Computed values

Compound; Space group; Case; Theory; Work function Φ (of the face with F) [eV]
Cu (copper); Fm-3m; cleavage fracture along a (100) sheet of F_i defects, 3.92 F atoms/nm² (1 per 4 primitive surface cells), charge-neutral supercell, cleaved between atomic layers 1.79 Å apart, F on the relaxed cleavage surface; r2SCAN; 5.15